DFT results

Compound  Space group  Theory  CIE L*  a* (CIELAB colour)  b* coordinate in CIELAB colour space  CIE 1976 a,b chroma
Ba2Ga5Ge  Cmcm  DFT-r2SCAN  78  1  -2  2